* WAsBr, P substituting for As in a sheet, +2% in-plane biaxial strain, 1 in 12 substituted: LAK (remark: doubtful) electron affinity (EA) 5.01 eV
* titanium dioxide-II, (100) surface plane, slab thickness = 9.2 Å: revPBE electron affinity (EA) 5.21 eV; vs measured: TiO2 (phase not stated): electron affinity = 4.2 eV (approximate, solar cell photoanode)